Calculated properties

| Formula | Case | Theory | Remark | Result |
|---|---|---|---|---|
| bare TiN(100) | reaction [C5H7O2]* + Ru(cymene)(chd) → [C5H7O2]Ru(cymene)* + chd (Ru(cymene)(chd) = (1,3-cyclohexadiene)(p-cymene)ruthenium) at a full inhibitor layer of acetylacetone (enol) (bound by Hacac → C5H7O2* + ½ H2; 3.4 per nm²), less one molecule per cell,, 1.78 nm² cell, gas at 10 Pa | transition-state theory on rev-vdW-DF2//r2SCAN+rVV10 | not checked against measurements; a higher saddle may lie on the way; a spectator ligand has slipped on or left its metal; from a constrained structure, not a true saddle; its electronic state is in doubt; with estimated vibrations | log10 of the net rate per site in s⁻¹ at 150 °C, ignoring competing reactions -32.0; log10 of the net rate per site in s⁻¹ at 250 °C, ignoring competing reactions -26.4; log10 of the net rate per site in s⁻¹ at 350 °C, ignoring competing reactions -22.5 |
| clean Ru(0001) | reaction NiCp2 → C10H9Ni* + H* (by C-H scission; NiCp2 = bis(cyclopentadienyl)nickel) at a full inhibitor layer of aniline (bound by aniline → C6H6N* + ½ H2; 1.9 per nm²), 1.57 nm² cell, gas at 10 Pa | transition-state theory on r2SCAN+rVV10 | not checked against measurements; assumes that the H is carried off; from a constrained structure, not a true saddle; the top may be a constrained point on the way into the layer; with estimated vibrations | log10 of the net rate per site in s⁻¹ at 150 °C, ignoring competing reactions 4.3; log10 of the net rate per site in s⁻¹ at 250 °C, ignoring competing reactions 4.2; log10 of the net rate per site in s⁻¹ at 350 °C, ignoring competing reactions 3.6 |
| dehydrated amorphous SiO₂ with 1.4 free OH groups per nm² and strained, exposed Si atoms | reaction Ru(EtCp)2 → RuC14H17* + H* (Ru(EtCp)2 = bis(ethylcyclopentadienyl)ruthenium) at a full inhibitor layer of (dimethylamino)trimethylsilane (bound by SiMe3(NMe2) → SiC3H9* + C2H6N*; 0.7 per nm²), 1.45 nm² cell, gas at 10 Pa | transition-state theory on rev-vdW-DF2//r2SCAN+rVV10 | not checked against measurements; an unconfirmed saddle; one patch of a glass that a learned potential made; the product can fall back, so it assumes a further step that takes 1 s; the slab has a lower form; with estimated vibrations | log10 of the net rate per site in s⁻¹ at 150 °C, ignoring competing reactions -17.0; log10 of the net rate per site in s⁻¹ at 250 °C, ignoring competing reactions -16.8; log10 of the net rate per site in s⁻¹ at 350 °C, ignoring competing reactions -16.7 |
| clean Cu(111) | reaction Cu(hfac)2 → Cu(hfac)* + hfac* (Cu(hfac)2 = bis(hexafluoroacetylacetonato)copper) at a full inhibitor layer of aniline (bound by aniline → C6H6N* + ½ H2; 5.4 per nm²), 1.48 nm² cell, gas at 10 Pa | transition-state theory on rev-vdW-DF2//r2SCAN+rVV10 | not checked against measurements; a lower path may exist; an inhibitor lifts off the surface, over an unknown barrier; crowded by its periodic images; from a constrained structure, not a true saddle; includes a rearrangement of the surface; the final products' energy is unknown; the inhibitors move aside, over an unknown barrier; with estimated vibrations | log10 of the net rate per site in s⁻¹ at 150 °C, ignoring competing reactions -72.0; log10 of the net rate per site in s⁻¹ at 250 °C, ignoring competing reactions -58.5; log10 of the net rate per site in s⁻¹ at 350 °C, ignoring competing reactions -49.2 |
| a-HfO₂ slab with 6.7 surface OH per nm² | reaction [C6H6N]* + GaMe3 → Me* + [C6H6N]GaMe2 (GaMe3 = trimethylgallium) at a full inhibitor layer of aniline (bound by aniline + OH* → C6H6N* + H2O; 4.2 per nm²), less one molecule per cell,, 1.19 nm² cell, gas at 10 Pa | transition-state theory on rev-vdW-DF2//r2SCAN+rVV10 | not checked against measurements; from a constrained structure, not a true saddle; one patch of a glass that a learned potential made; the products lie above the transition state; with estimated vibrations | log10 of the net rate per site in s⁻¹ at 150 °C, ignoring competing reactions -11.8; log10 of the net rate per site in s⁻¹ at 250 °C, ignoring competing reactions -10.2; log10 of the net rate per site in s⁻¹ at 350 °C, ignoring competing reactions -9.1 |
| bare W(110) | reaction HfI4 → HfI3* + I* at a full inhibitor layer of butanethiol (bound by BuSH → C4H9S* + ½ H2; 6.1 per nm²), less one molecule per cell,, 1.48 nm² cell, gas at 10 Pa | transition-state theory on optB88-vdW//r2SCAN+rVV10 | not checked against measurements; from a constrained structure, not a true saddle; the inhibitors move aside, over an unknown barrier; the product can fall back, so it assumes a further step that takes 1 s; the reference layer relaxed to a lower form; the top may be a constrained point on the way into the layer; with estimated vibrations | log10 of the net rate per site in s⁻¹ at 150 °C, ignoring competing reactions -23.0; log10 of the net rate per site in s⁻¹ at 250 °C, ignoring competing reactions -21.3; log10 of the net rate per site in s⁻¹ at 350 °C, ignoring competing reactions -20.2 |
| amorphous MoO₃ surface bearing 4.1 OH groups per square nanometer, a model of the native oxide on Mo metal | reaction O-H* + Ru(PhEt)(Et-chd) → O-Ru(PhEt)(Et-chd·H)* (Ru(PhEt)(Et-chd) = (1-ethyl-1,4-cyclohexadiene)(ethylbenzene)ruthenium), 1.46 nm² cell, gas at 10 Pa | transition-state theory on optB88-vdW//r2SCAN+rVV10 | r2SCAN+rVV10 missed its lab check on sticking probabilities; a lower path may exist; an upper limit; from a constrained structure, not a true saddle; one patch of a glass that a learned potential made; the product can fall back, so it assumes a further step that takes 1 s; with estimated vibrations | log10 of the net rate per site in s⁻¹ at 150 °C, ignoring competing reactions -7.0; log10 of the net rate per site in s⁻¹ at 250 °C, ignoring competing reactions -4.7; log10 of the net rate per site in s⁻¹ at 350 °C, ignoring competing reactions -4.0; log10 of the net rate per site in s⁻¹ at 450 °C, ignoring competing reactions -3.7 |
| a-Al₂O₃ slab with 7.2 surface OH per nm² | reaction O-H* + Ru(dmpd)2 → O-Ru(dmpd)* + Hdmpd (Ru(dmpd)2 = bis(2,4-dimethylpentadienyl)ruthenium), 2.22 nm² cell, gas at 10 Pa | transition-state theory on HSE06-D3(BJ)//r2SCAN+rVV10 | r2SCAN+rVV10 missed its lab check on sticking probabilities; a lower path may exist; one patch of a glass that a learned potential made; the saddle may be that of another motion; the slab has a lower form | log10 of the net rate per site in s⁻¹ at 150 °C, ignoring competing reactions -5.4; log10 of the net rate per site in s⁻¹ at 250 °C, ignoring competing reactions -4.4; log10 of the net rate per site in s⁻¹ at 350 °C, ignoring competing reactions -4.0; log10 of the net rate per site in s⁻¹ at 450 °C, ignoring competing reactions -3.7 |